Calculated properties

Crystal, Symmetry, Functional, Shear modulus μ [GPa], Young's modulus E [GPa], Poisson ratio, Density [g/cm^3], Inverse volume compressibility [GPa], Universal anisotropy index A^U
Co2(SeO3)F2, Pnma, r2SCAN+U, 42.5, 109, 0.28, 4.82, 80.1, 0.25